Within r²SCAN, Y replacing Ga (YGa) in α-gallium nitride (charge state 0) (remark: such values missed their lab check, which had only other elements) is found to have an initial-state Ga 2p core-level binding-energy shift relative to the perfect crystal, averaged over 3 atoms 3.2 Å from the defect center of 0.00 eV, an initial-state Ga 2p core-level binding-energy shift relative to the perfect crystal, averaged over 7 atoms 3.3 Å from the defect center of -0.01 eV and a ΔE$_{B}$(Ga 2p) w.r.t. perfect bulk (initial-state approx., 1 atom, 5.1 Å from defect center) of 0.13 eV.